Simulation summary

TiNi2Si2 (space group Fmmm) by AM05 => computed energy gap 0.00 eV